DFT results

Fe2PdPtTe8 (space group C2/m), +1% biaxial strain in the (001) plane by r2SCAN (remark: doubtful: the cells may be in different spin or electronic states, so their differences needn't come from the stated change) → volume 26 Å³/atom
CuHfF$_6$ (space group R-3, no. 148) by PBEsol → density 4.846 g/cm³, mean distance to the nearest neighbour 1.988 Å, lattice constant a 5.533 Å, lattice constant c 13.80 Å, mean distance from the Cu site to its 6 nearest neighbours 2.000 Å
InAl$_4$N$_2$P$_3$ (space group R3m, no. 160), (0001) plane strained biaxially by +1% by HSE06 → volume 17 Å³/atom
Rb$_3$NiO$_2$ (space group P4$_2$/mnm, no. 136), +1.5% [110] uniaxial strain by HSE06 → largest spin moment on one atom 0.947 μB
C$_4$H$_9$PO$_4$Se (space group Pc, no. 7), at 2 GPa by PET-OMat-S+D3(BJ) (machine-learned potential) → volume 10 Å³/atom
NiAg$_2$Sn$_3$ (space group P3m1, no. 156) by PBEsol → density of states within about 0.2 eV of the Fermi level 0.535 states/eV per atom
Zn$_2$LaBiO$_6$ (space group R-3, no. 148) by PET-OMat-S (machine-learned potential) → volume 15 Å³/atom
Nb6Cu7 (space group R-3m), on the lattice of Nb6Pt7 by PBEsol → net moment 0.1 μB/atom
Tl$_3$SbF$_6$ (space group R3, no. 146) by r2SCAN → volume 20 Å³/atom
NaAlS$_2$ (space group R-3m, no. 166) by v2-sregTM → mean electron mass 0.25 m_e
C$_4$O$_6$ (space group P2$_1$/c, no. 14) by rVV10 → density 2.147 g/cm³, mean distance to the nearest neighbour 1.290 Å, lattice constant a 4.726 Å, lattice constant b 5.833 Å, lattice constant c 9.082 Å, β of the conventional cell 117.1 °
Sn3GeC10 (space group R3m) by r2SCAN → volume 11 Å³/atom